Computed values

formula, symmetry, system, theory, remark, top zone-centre optical mode [cm-1]
cubic RbRaF6, Pm-3, under uniaxial strain of -1% in the [001] direction, PET-MAD-S 1.6 (machine-learned potential), "doubtful: the cells may differ in a second way, such as a distortion that only some of them made, so their differences needn't come from the stated change; without LO-TO splitting", 263